Simulation summary

Q: What does r2SCAN give for a P-for-S substitution (site 3 of 3) in AlLa3MgS7 (P6_3) (on 1 of 14 sublattice sites)?
A: The lattice constant a is 10.30 Å, the lattice constant c is 6.076 Å, the mean distance from the doped site to its nearest neighbour is 2.370 Å and the change in volume per atom is -0.140 %.

Q: What does r2SCAN give for a Cr-for-Ni substitution in inverse spinel NFO (Imma) (on 1 of 4 sublattice sites)?
A: The lattice constant a is 5.953 Å, the lattice constant b is 5.929 Å, the lattice constant c is 8.363 Å, the mean distance from the doped site to its 6 nearest neighbours is 1.999 Å and the change in volume per atom is 0.043 %.